Calculated properties

## Au2Nb in P6/mmm, Al replacing Nb, site fraction 1/9
N12 results
remark: doubtful
energy of substitution: 0.63 eV

## Fr2Ni3S4 in Fmmm, (110) surface, 10.1 Å film
HISS results
ionization potential (IP): 3.96 eV

## BaIn in Cmcm
HSE06 results
calculated bandgap: 0.00 eV

## W2Ta6SeSTe14 in Pm
r2SCAN+rVV10 results
cell volume per atom: 26.2 A^3/atom

## (001)-oriented InZn2La surface in Pmma, 7.7-Å-thick slab
r2SCAN+SOC results
specific surface energy: 0.64 J m-2

## La3Ag5Zn6 in C2/m, neutral Zn vacancy (8-fold site), 28-atom cell
r2SCAN+D3(BJ)-ATM results
density of electronic states g(E) within roughly 0.4 eV on either side of the Fermi level: 0.592 states/eV per atom

## YAuSi, (001) film, about 12 Å thick (on the ordered crystal's own axes)
r²SCAN results
vacuum work function: 3.09 eV

## InPtZr6 in Pm-3, neutral In-site vacancy, relative to the pure elements, supercell of 32 atoms
PET-OMat-S (machine-learned potential) results
formation energy E_f: 3.34 eV

## W2Nb2STe7 in P3m1
HISS results
density of electronic states g(E) within roughly 0.4 eV on either side of the Fermi level: 0.352 states/eV per atom

## (0001)-oriented Ni2RhSc4 surface in R-3m, 14.4-Å-thick slab
r²SCAN results
density of electronic states g(E) within roughly 0.2 eV on either side of the Fermi level: 0.499 states/eV per atom

## CuGa3Ge in P3121
optPBE-vdW results
remark: doubtful: it includes the strain energy of another functional's geometry
energy of mixing ΔE_mix (reference states: CuGe4 and CuGa4, both in space group P3121): -18.54 meV/atom

## HfTiPd2Ge4 in P4mm
SevenNet-0 (machine-learned potential) results
cell volume per atom: 16.8 A^3/atom